First-principles data

1. clean Pt(111) surface, reaction MoO2Cl2 → MoO2Cl* + Cl* at a full inhibitor layer of bis(dimethylamino)dimethylsilane (bound by SiMe2(NMe2)2 → SiC6H17N2* + ½ H2; 1.2 per nm²), less one molecule per cell,, supercell area of 1.67 nm²: r²SCAN+rVV10 Bader net atomic charge of the reacting Pt at the saddle point 0.02 e, Bader net atomic charge of the reacting Mo at the saddle point 2.23 e, Bader net atomic charge of the reacting Cl at the saddle point -0.46 e